First-principles data

bare Co(0001), surface Co atom (bonded to 9 Co, and to O of the adsorbate; 0.2 Å above the adsorbate-free surface's top heavy atom; one of 2 alike) beside intact adsorbed O3, coverage 1.19 per nm²
functional: r²SCAN ΔSCF on r²SCAN+rVV10 geometries
remark: at best metastable, as a reacted form is lower; about the mean of a spin-split line
cobalt 2p3/2 core-electron binding energy shift (ΔCEBE) from the same level in the substrate: 0.16 eV
Co 2p3/2 core-level shift excluding final-state screening, relative to the same line of the substrate: 0.10 eV
Co 2p3/2 final-state shift vs. the substrate line: 0.06 eV